Computed values

Formula; Symmetry; experimental value; Functional; Result
monoclinic Sb2SeS2; P21/m, no. 11; -; PBEsol; density 5.09 g/cm³
tetragonal NbSiAs; P4/nmm, no. 129; -; r2SCAN; "density 6.69 g/cm³; energy above competing phases -73 meV/atom; cohesive energy 5.30 eV/atom; states at Fermi level 0.18 per eV per atom"
KGaCl4; Pnna; -; r2SCAN; "density 2.37 g/cm³; energy above competing phases -55 meV/atom; cohesive energy 3.22 eV/atom"
tetragonal LuPt2Al2; I4/mmm, no. 139; -; r2SCAN; "density 11.46 g/cm³; energy above competing phases 40 meV/atom; cohesive energy 5.75 eV/atom; states at Fermi level 0.47 per eV per atom"
tetragonal HfAu4; I4/m, no. 87; -; r2SCAN; "density 18.01 g/cm³; energy above competing phases 11 meV/atom; cohesive energy 4.43 eV/atom; states at Fermi level 0.23 per eV per atom"
orthorhombic AgBiSbAs5P8; Pnma, no. 62; -; LDA; density 4.70 g/cm³
tetragonal Pt2Cu2Al; I4/mmm, no. 139; -; r2SCAN; "density 13.56 g/cm³; cohesive energy 5.12 eV/atom; states at Fermi level 0.21 per eV per atom"
orthorhombic YbNiIn4; Cmcm, no. 63; -; r2SCAN; "density 8.74 g/cm³; energy above competing phases 5 meV/atom; cohesive energy 3.11 eV/atom; states at Fermi level 0.45 per eV per atom"
tetragonal Zr3PdN; I4/mcm, no. 140; -; r²SCAN+rVV10; "density 7.65 g/cm³; energy above competing phases 67 meV/atom; cohesive energy 6.54 eV/atom; states at Fermi level 0.88 per eV per atom"
hexagonal ScAl4B; P6/mmm, no. 191; -; r2SCAN; "density 2.91 g/cm³; cohesive energy 4.17 eV/atom; states at Fermi level 0.419 per eV per atom"
rhombohedral RaGaH3; R3m, no. 160; -; r2SCAN; "density 5.99 g/cm³; cohesive energy 2.50 eV/atom; states at Fermi level 0.016 per eV per atom"
monoclinic NbOBr2 (niobium oxydibromide); C2, no. 5; -; r²SCAN+rVV10; "density 4.89 g/cm³; energy above competing phases -40 meV/atom; cohesive energy 4.92 eV/atom"
scheelite-type lithium yttrium double molybdate; I-4, no. 82; LiYMo2O8 (scheelite, I41/a): density 4.67 g/cm³ (single crystal); r²SCAN+U; "density 4.73 g/cm³; energy above competing phases -2 meV/atom"
hexagonal ThIrSn; P-62m, no. 189; -; r2SCAN; "density 13.24 g/cm³; energy above competing phases -132 meV/atom; cohesive energy 6.41 eV/atom; states at Fermi level 0.22 per eV per atom"
Cs2Te5; Cmcm; -; r²SCAN+rVV10; "density 5.14 g/cm³; energy above competing phases -16 meV/atom; cohesive energy 2.70 eV/atom"
hexagonal ScMoB4; P6/mmm, no. 191; -; r2SCAN; "density 5.54 g/cm³; energy above competing phases 74 meV/atom; cohesive energy 6.44 eV/atom; states at Fermi level 0.31 per eV per atom"